Simulation summary

GdAu (#221) by DFT (PBE) -> net magnetization 0.00 μ_B/atom
CaHBr (#129) by HSE06+D3 -> net magnetization 0.00 μ_B/atom
MnFe2Sn2O7(OH)3 (#31) by r2SCAN+U -> net magnetization 0.00 μ_B/atom
SrGa2Te4 (#97) by r2SCAN+rVV10 -> net magnetization 0.00 μ_B/atom
delta-GaSe by r2SCAN+D3 -> net magnetization 0.00 μ_B/atom
Hg8O5Br2 (#1) by r2SCAN+rVV10 -> net magnetization 0.00 μ_B/atom
Rb2NaScSb2 (#115) by r2SCAN meta-GGA -> net magnetization 0.00 μ_B/atom
RaSrAt4 (#11) by r2SCAN+rVV10 -> net magnetization 0.00 μ_B/atom
K6Lu5VO12 (R3m) by r2SCAN+U -> net magnetization 0.00 μ_B/atom
NaGaH4 (#82) by r2SCAN meta-GGA -> net magnetization 0.00 μ_B/atom
KZnSb5O12 (#12) by r2SCAN meta-GGA -> net magnetization 0.00 μ_B/atom
ordered K1.5Na0.5O (#115) by r2SCAN meta-GGA -> net magnetization 0.00 μ_B/atom